r²SCAN gives full-Heusler Co$_{2}$TiSi(100) surface (terminated by half a layer of Co, with TiSi beneath) an average surface stress (f$_{xx}$ + f$_{yy}$)/2 (positive in tension) of 3.6 N/m.
r²SCAN gives Ba and In on each other's sites in Ba4In6O13 in Iba2 (charge: 0) an energy required to interchange two atoms on nearby lattice sites of 1.55 eV.
r2SCAN+rVV10 with HSE06 band edges gives N on the Se site in Ba$_{6}$Te$_{3}$SeS$_{2}$ in C2/m (at the allowed chemical potentials that minimize its formation energy) a formation energy with the Fermi level at midgap of 1.88 eV.
HSE predicts that diffusion of interstitial Mn in InGaZnO$_{4}$ (indium gallium zinc oxide) in P2/m (ordered crystalline, charge state +2, unpaired electrons: 5) (remark: In r2SCAN a form with the displaced host atom further from the guest, or the host further rearranged, lies up to 0.4 eV below the lowest compact form) has a migration barrier along [0 1 0] of 0.66 eV.
r2SCAN with HSE06 band edges gives a native S interstitial in ordered MgSe$_{0.2}$S$_{0.8}$ in I4/mmm an unpaired electron number in the q = +2 state of 0.00, an unpaired electron number in the q = +1 state of 1 and an unpaired electron number in the q = 0 state of 0.00.
r2SCAN with HSE06 band edges gives Mg on the Al site in La$_{3}$AlO$_{6}$ in Cmc2$_{1}$ (at the allowed chemical potentials that minimize its formation energy) a defect formation energy of the +1 charge state for E$_{F}$ at the valence band edge of 1.46 eV, a defect formation energy of the 0 charge state for E$_{F}$ at the valence band edge of 1.50 eV and a defect formation energy of the -1 charge state for E$_{F}$ at the valence band edge of 2.48 eV.
r²SCAN predicts that cubic perovskite strontium metasilicate(211) surface (terminated by half a layer of O, with SrSiO beneath) has an E − E$_{VBM}$ of occupied surface states of 0.16 eV and an average surface stress (f$_{xx}$ + f$_{yy}$)/2 (positive in tension) of 0.3 N/m.
r²SCAN predicts that MnP-type palladium monogermanide(101) surface (Ge-terminated, with Ge and 2 Pd beneath) has an average surface stress (f$_{xx}$ + f$_{yy}$)/2 (positive in tension) of 2.3 N/m.
r2SCAN+rVV10 predicts that BiAs$_{2}$ in C2/m has an exfoliation energy of 30.9 meV Å⁻², an E$_{exfoliation}$ of 151 meV per atom and a monolayer ionization energy of 4.02 eV.
r2SCAN+rVV10 with HSE06 band edges predicts that N on the Se site in Ga$_{2}$TeSe$_{2}$ in I4$_{1}$md (remark: further charges may be stable) has an unpaired electron number in the q = 0 state of 1 and an unpaired electron number in the q = -1 state of 0.00.
HSE predicts that F on the O site in brannerite-type cadmium metavanadate in C2/m (lattice site 4i, frac. coords [0.33, 0, 0.87]) (remark: further charges may be stable) has a (+/0) defect level above the top of the valence band of 2.03 eV and a (+/0) defect level below the bottom of the conduction band of 1.66 eV.
HSE predicts that an O vacancy in Cd$_{2}$B$_{2}$O$_{5}$ (cadmium pyroborate) in P$\bar{1}$ (lattice site 2i, frac. coords [0.27, 0.7, 0.06]) (remark: further charges may be stable) has a (2+/0) defect level above the top of the valence band of 2.65 eV and a (2+/0) defect level below the bottom of the conduction band of 1.71 eV.
r2SCAN+rVV10 with HSE06 band edges gives a Se vacancy in orthorhombic diantimony triselenide in Pnma (Wyckoff position 4c at (0.24, 0.25, 0.23), growth conditions giving the defect its lowest formation energy) (remark: further charges may be stable; The perfect crystal gains by a distortion that a defect or a carrier set off in another calculation, so it is probably unstable at 0 K, and these numbers are for the undistorted form; From another starting structure this defect rearranged the whole cell, so a lower form exists, its energies are upper limits, and its levels may be wrong) a defect formation energy of the +2 charge state for E$_{F}$ at the valence band edge of 0.40 eV, a defect formation energy of the +1 charge state for E$_{F}$ at the valence band edge of 0.54 eV and a defect formation energy of the 0 charge state for E$_{F}$ at the valence band edge of 0.38 eV.
HSE gives a chemically disordered alloy of Sr$_{4}$Hf$_{1.857}$Ti$_{1.143}$O$_{10}$ in I4/mmm a computed energy gap including spin-orbit interaction of 4.22 eV, a computed smallest direct gap of 4.50 eV and a computed bandgap bowing coefficient b of 1.35 eV.
HSE06 on a learned potential's paths gives O migration by the interstitial mechanism in Ba2CuHgO4 in P4/mmm (charge: -2, path: the easiest) an E$_{m}$ of 1.00 eV.
r2SCAN with HSE06 band edges predicts that ordered In$_{0.5}$Al$_{0.5}$N in Pna2$_{1}$ has a p-type Fermi-level pinning energy relative to the valence band maximum of 0.28 eV and an n-type doping limit below the CBM of -1.32 eV.
r²SCAN predicts that Fe$_{3}$CoAl$_{4}$(001) surface in P4/mmm (Fe-terminated, with Al and Co beneath and, on the other side, Al-terminated, with Fe, Al, Fe, Al and Co beneath) has an average surface energy of the two slab faces of 2.67 J m⁻² and a mean tensile surface stress averaged over in-plane directions of 1.8 N/m.
r²SCAN predicts that a complex of an Al vacancy and H in an interstitial position in wurtzite aluminium nitride has a (+/0) defect level above the top of the valence band of 0.40 eV, a (0/-) defect level above the top of the valence band of 1.38 eV and a (-/2-) defect level above the top of the valence band of 1.86 eV.
r2SCAN+U+rVV10 predicts that Mn(CO3)(SO4) in P21/m has a computed E$_{g}$ (monolayer) of 0.51 eV and a computed lowest single-layer direct bandgap of 0.53 eV.
HSE gives a complex of C on the O site and Ge on the In site in bixbyite diindium trioxide (remark: the host may rearrange around C_O–Ge_In(+5); C_O–Ge_In(+5) may not be converged) a magnetic moment (q = +5) of 0 Bohr magnetons.
r²SCAN predicts that a (01$\bar{1}$2)-oriented surface of In$_{2}$S$_{3}$ (diindium trisulfide) in R$\bar{3}$c (S-terminated, with In beneath, from the bulk band edges) has a CBM depth below vacuum of 5.41 eV.
r2SCAN+rVV10 predicts that ordered Sr$_{1.5}$Ca$_{0.5}$Pd in C2/m has a repeat distance per layer in the bulk of 7.69 Å and a shortest interatomic distance between layers of 4.11 Å.
HSE gives Nb on the Cu site in Cu$_{6}$NbVTe$_{8}$ in P$\bar{4}$2m (2e site (0.5, 0, 0)) (remark: further charges may be stable) a (+/0) defect level above the top of the valence band of 0.43 eV, a (+/0) defect level below the bottom of the conduction band of 0.92 eV, a (0/-) defect level above the top of the valence band of 1.14 eV and a (0/-) defect level below the bottom of the conduction band of 0.22 eV.
r2SCAN with HSE06 band edges predicts that Cu in an interstitial position in tetragonal arsenic anhydride (remark: further charges may be stable) has a (2+/+) defect level above the top of the valence band of 1.56 eV and a (2+/+) defect level below the bottom of the conduction band of 2.13 eV.
r²SCAN gives the (011) surface of Ba3Al2Sn2 in Immm (ending in Ba over Ba and Sn) an E$_{vac}$ − E$_{F}$ of 2.49 eV.
r2SCAN+rVV10 predicts that Ba$_{3}$LaTe$_{4}$(010) surface in Cmmm (Te-terminated, with 2 Ba beneath) has an E$_{vac}$ − E$_{F}$ of 2.25 eV.
r2SCAN with HSE06 band edges gives H in an interstitial position in Ag$_{6}$Mo$_{10}$O$_{33}$ in P$\bar{1}$ (atomic chemical potentials pinned by the products of host decomposition) (remark: further charges may be stable) a defect formation energy of the +1 charge state for E$_{F}$ at the valence band edge of -1.34 eV and a defect formation energy of the 0 charge state for E$_{F}$ at the valence band edge of 0.69 eV.
r2SCAN+rVV10 predicts that TlTmSe$_{2}$(10$\bar{1}$7) surface in R$\bar{3}$m (terminated by half a layer of Tl, with Se beneath) has a shift of the outer Tl atoms toward the vacuum, relative to the slab midplane of -0.22 Å.
r²SCAN predicts that D019 MoCo$_{3}$(10$\bar{1}$1) surface in P6$_{3}$/mmc (MoCo-terminated, with 2 Co beneath) has a shift of the outer Mo atoms toward the vacuum, relative to the slab midplane of -0.25 Å and a shift of the outer Co atoms toward the vacuum, relative to the slab midplane of -0.11 Å.
r2SCAN+rVV10 predicts that ordered TiTe$_{1.5}$S$_{0.5}$ in Pm has a density of states at the Fermi energy including spin-orbit interaction of 0.32 per eV per atom.
r²SCAN gives the (100) surface of HgAl2S4 in I-4 (ending in half a plane of S over half a plane of S and HgAl2) a computed surface bandgap E$_{g}$ of 1.69 eV.
HSE gives PdPS (palladium phosphide sulfide) in Pbcn a computed E$_{g}$ (monolayer) of 2.17 eV.